DFT results

Task: estimate the MS2 result for Mg₄Se₇O (No. 146) (remark: doubtful: it includes the strain energy of another functional's geometry).
Answer: energy of mixing from MgO2 and MgSe2 in the Pa-3 structure 50.45 meV/atom